Calculated properties

According to PW91, AsGaInP(112̄0) (space group P3m1) (4.1-Å-thick slab) (remark: doubtful: it includes the strain energy of another functional's geometry) has a surface energy σ of 0.47 J/m². According to DFT (r2SCAN), Pb₃Si₃Sn₂(112̄0) (space group P3m1) (6.6-Å-thick slab) has a surface energy σ of 0.25 J/m². According to PBEsol+D3(BJ), the (100) face of argutite (germania) (4.5-Å-thick slab) (remark: doubtful: it includes the strain energy of another functional's geometry) has a surface energy σ of 1.36 J/m². At the DFT (LDA) level, AlGa₂P₃(010) (space group Imm2) (11.7-Å-thick slab) (remark: doubtful: it includes the strain energy of another functional's geometry) shows a surface energy σ of 0.95 J/m². At the MEAM (force field) level, Fe₃Mn(112̄0) (space group R3̄m) (7.2-Å-thick slab) shows a surface energy σ of 2.11 J/m². When TiO2 (rutile, P42/mnm) is measured, the mean surface energy is 2.2 J/m² (surface enthalpy). According to MACE-MPA-0+D3(BJ) (machine-learned potential), rutile titania(100) (space group P4₂/mnm) (9.2-Å-thick slab) has a surface energy σ of 1.02 J/m². Experiment gives W (Im-3m) a mean surface energy of 3 J/m². At the DFT (PBE) level, tungsten(111) (5.5-Å-thick slab) (remark: doubtful: it includes the strain energy of another functional's geometry) shows a surface energy σ of 3.69 J/m². At the DFT (PBEsol) level, cubic potassium fluorosilicate(110) (space group Fm3̄m) (5.7-Å-thick slab) shows a surface energy σ of 0.18 J/m². At the CHGNet 0.3.0 (machine-learned potential) level, the (10-10) surface of wurtzite InN (space group P63mc) (9.2 Å film) shows a surface energy σ of 0.65 J/m². According to PBE+rVV10L, PtSi₂Ti(010) (space group Pmn2₁) (10.9-Å-thick slab) (remark: doubtful: it includes the strain energy of another functional's geometry) has a surface energy σ of 1.86 J/m². According to DFT (PBE), Bi₂Na₂S₃Te(010) (space group Cm) (10.4-Å-thick slab) has a surface energy σ of 0.42 J/m². According to DFT (PBE), Al₄CuIr(100) (space group I422) (6.1-Å-thick slab) has a surface energy σ of 1.48 J/m². At the DFT (PBE) level, Al₂CS(112̄0) (space group R3m) (6.9-Å-thick slab) shows a surface energy σ of 1.17 J/m². According to optB86b-vdW, AgCuPtZn(110) (space group Pmm2) (6.7-Å-thick slab) (remark: doubtful: it includes the strain energy of another functional's geometry) has a surface energy σ of 1.32 J/m². At the EAM (force field) level, CoFeNi(010) (space group Imm2) (5.3-Å-thick slab) shows a surface energy σ of 1.84 J/m². At the DFT (LDA) level, silver bismuth disulfide(112̄0) (space group R3̄m) (4.0-Å-thick slab) shows a surface energy σ of 0.47 J/m².